Simulation summary

According to r2SCAN, the Ag-S complex formed by replacing two Cu atoms with one Ag and one S in Cu (Fm-3m, #225) (108-site supercell, 3.59 Å apart, on lattice sites 3.57 Å apart, sharing 4 host neighbours) has a closest S-Cu contact of 2.56 Å and an off-centre shift of sulfur relative to its lattice site of 0.00 Å.